Computed values

[DD-RSH-CAM] LiNbO3-type lithium metatantalate, interstitial Mo atom (remark: a lower state may be missing; less sure for a partly filled d or f shell; an unsure finite-size correction; the guest may have taken a host atom's site; this method missed its lab check): (6+/5+) thermodynamic transition level above the valence band edge = 2.82 eV, (6+/5+) thermodynamic transition level below the conduction band edge = 3.80 eV
[G₀W₀@r2SCAN + r2SCAN+rVV10 relaxation energies] 2H-tungsten(IV) selenide, interstitial Ru atom (remark: a lower state may be missing; less sure for a partly filled d or f shell; a charge may not be stable; not converged with the cell's size; not checked against measurements): (1-/2-) thermodynamic transition level above the valence band edge = 1.32 eV
[DD-RSH-CAM] alpha-gallium sesquioxide, substitutional Si impurity at the O site (remark: an unsure finite-size correction; the host's gap may be too wide): (6+/4+) thermodynamic transition level above the valence band edge = 3.61 eV, (6+/4+) thermodynamic transition level below the conduction band edge = 2.30 eV
[r²SCAN] 2H-aluminium nitride, substitutional Mo impurity at the Al site, ground-state configuration in each charge state (remark: the spin is unsure; not checked against measurements): (1+/0) thermodynamic transition level above the valence band edge = 3.31 eV, pressure dependence of the (+1/0) level above EV, d(ET − EV)/dP = 0 meV/GPa, shift per unit pressure of the (+1/0) trap depth measured from the conduction band edge, EC − ET = 42 meV/GPa
[HSE06] IGZO (R3m, rhombohedral), substitutional Mg impurity at the Ga site (remark: a lower state may be missing; a charge may not be stable; the host's gap may be too narrow; not checked against measurements): (0/1-) thermodynamic transition level above the valence band edge = 0.57 eV, (0/1-) thermodynamic transition level below the conduction band edge = 2.47 eV
[HSE06] c-elemental silicon, interstitial C atom neighboring an interstitial H atom, net spin moment: 0 μB for charge +1, 1 μB for charge 0: (1+/0) thermodynamic transition level above the valence band edge = 0.58 eV, (1+/0) thermodynamic transition level below the conduction band edge = 0.56 eV
[HISS] zinc-blende SiGe, substitutional Ta impurity at the Si site, ordered-alloy cell, N↑ − N↓ equivalent to 1 μB with defect charge 0 and 2 μB with defect charge -1 (remark: this method missed its lab check): (0/1-) thermodynamic transition level above the valence band edge = 0.82 eV, (0/1-) thermodynamic transition level below the conduction band edge = 0.53 eV
[PBEsol on r2SCAN geometries] one Bi atom dissolved in the fluorosilicate dielectric (SiOF) with 7% F, averaged over the lowest-energy site in each cell (remark: not checked against measurements; the glass is a bond-switching model; inside a band): (3+/2+) thermodynamic transition level above the valence band edge = -0.05 eV
[r²SCAN] hafnium zirconate (Pc, monoclinic), O vacancy neighboring an interstitial H atom, ordered phase of the alloy, minimum-energy defect configuration at each q (remark: its two charges lie on unlike sites or axes; not checked against measurements): (1-/2-) thermodynamic transition level above the valence band edge = 4.30 eV, pressure dependence of the (-1/-2) level above EV, d(ET − EV)/dP = 9 meV/GPa, shift per unit pressure of the (-1/-2) trap depth measured from the conduction band edge, EC − ET = 4 meV/GPa
[DD-RSH-CAM] ferroelectric orthorhombic hafnium(IV) oxide, substitutional Ir impurity at the Hf site (remark: spin-orbit coupling matters here, and is left out; less sure for a partly filled d or f shell; the carriers may be the host's own; a charge may not be stable): (3+/2+) thermodynamic transition level above the valence band edge = 0.40 eV, (3+/2+) thermodynamic transition level below the conduction band edge = 6.71 eV
[DD-r2SCAN] α-quartz SiO2 (P3221), As on Si's site, net spin 0 μB at charge +1 and 1 μB at charge 0 (remark: one charge is never the lowest (negative U)): (1+/0) thermodynamic transition level above the valence band edge = 6.29 eV, (1+/0) thermodynamic transition level below the conduction band edge = 4.29 eV
[r2SCAN+rVV10 + spin-orbit coupling] V_Pt in free-standing monolayer 1T-PtS2 (remark: such values missed their lab check): (0/1-) thermodynamic transition level above the valence band edge = 1.71 eV, (0/1-) thermodynamic transition level below the conduction band edge = 0.30 eV, (0/-1) charge transition level relative to the vacuum level = -4.89 eV
[r2SCAN with HSE06 band edges] cubic gallium monoarsenide, substitutional Hf impurity at the Ga site (remark: spin-orbit coupling matters here, and is left out; less sure for a partly filled d or f shell; this method missed its lab check): (1+/0) thermodynamic transition level above the valence band edge = 1.27 eV, (1+/0) thermodynamic transition level below the conduction band edge = 0.09 eV
[r²SCAN] α-Al2O3 (R-3c), vacancy of Al, net spin 2 μB at charge -1 and 1 μB at charge -2, in a metastable form at charge -1 (remark: less sure for a partly filled level; this method missed its lab check): (1-/2-) thermodynamic transition level above the valence band edge = 0.97 eV, (1-/2-) thermodynamic transition level below the conduction band edge = 6.18 eV
[r2SCAN with HSE06 band edges + a polaron self-interaction correction] cubic aluminum monophosphide, substitutional Zn impurity at the Al site (remark: may be too deep; this method missed its lab check): (0/1-) thermodynamic transition level above the valence band edge = 0.50 eV, (0/1-) thermodynamic transition level below the conduction band edge = 1.78 eV
[HSE06] cubic diindium trioxide, interstitial P atom (remark: a lower state may be missing; may be too deep; a charge may not be stable; the host's gap may be too narrow; a less sure level; this method missed its lab check): (4+/3+) thermodynamic transition level above the valence band edge = 2.18 eV, (4+/3+) thermodynamic transition level below the conduction band edge = 0.42 eV
[HSE06 on r2SCAN geometries] added Co atom in a-SiO2, averaged over the lowest-energy site in each cell (remark: not checked against measurements; a learned potential made the glass; charge or spin leaves the guest in some cells; an electronic state is unsure; inside a band): (3+/2+) thermodynamic transition level above the valence band edge = -0.85 eV
[r²SCAN] β-trisilicon tetranitride (P63/m, hexagonal), substitutional Tc impurity at the Si site, ground-state configuration in each charge state (remark: not checked against measurements): (1+/0) thermodynamic transition level above the valence band edge = 1.30 eV, pressure dependence of the (+1/0) level above EV, d(ET − EV)/dP = 5 meV/GPa, shift per unit pressure of the (+1/0) trap depth measured from the conduction band edge, EC − ET = 9 meV/GPa
[r2SCAN+rVV10 + spin-orbit coupling] Cl on As's site in free-standing monolayer arsenene (buckled honeycomb) (remark: the same atoms are lower as another defect; such values missed their lab check): (0/1-) thermodynamic transition level above the valence band edge = 1.48 eV, (0/1-) thermodynamic transition level below the conduction band edge = 0.31 eV, (0/-1) charge transition level relative to the vacuum level = -4.06 eV
[G₀W₀@r2SCAN + r2SCAN relaxation energies] CaF2 (Fm-3m), interstitial Ti (remark: a lower state may be missing; the guest may have taken a host atom's site; less sure for a partly filled d or f shell; an unsure finite-size correction; the host's gap may be too narrow; not converged with the cell's size; not checked against measurements): (4+/3+) thermodynamic transition level above the valence band edge = 3.84 eV
[r²SCAN] monoclinic zirconium(IV) oxide (P21/c, monoclinic), interstitial H atom, ground-state configuration in each charge state (remark: not checked against measurements): (1+/1-) thermodynamic transition level above the valence band edge = 3.22 eV, pressure dependence of the (+1/-1) level above EV, d(ET − EV)/dP = 16 meV/GPa, shift per unit pressure of the (+1/-1) trap depth measured from the conduction band edge, EC − ET = -16 meV/GPa
[DD-r2SCAN] magnesium monoxide (Fm-3m, cubic), substitutional F impurity at the O site neighboring an interstitial H atom, ground-state configuration in each charge state (remark: the pair may not be bound; not checked against measurements): (2+/0) thermodynamic transition level above the valence band edge = 4.85 eV, pressure dependence of the (+2/0) level above EV, d(ET − EV)/dP = 10 meV/GPa, shift per unit pressure of the (+2/0) trap depth measured from the conduction band edge, EC − ET = 55 meV/GPa
[HSE06] zinc-blende indium monophosphide (F-43m, cubic), interstitial Pt atom (remark: a lower state may be missing; spin-orbit coupling matters here, and is left out; less sure for a partly filled d or f shell; this method missed its lab check): (1+/0) thermodynamic transition level above the valence band edge = 0.39 eV, (1+/0) thermodynamic transition level below the conduction band edge = 1.03 eV
[HSE06] zinc-blende carborundum, substitutional Ni impurity at the Si site (remark: less sure for a partly filled d or f shell; this method missed its lab check): (1+/0) thermodynamic transition level above the valence band edge = 0.50 eV, (1+/0) thermodynamic transition level below the conduction band edge = 1.73 eV, (0/1-) thermodynamic transition level above the valence band edge = 0.94 eV, (0/1-) thermodynamic transition level below the conduction band edge = 1.29 eV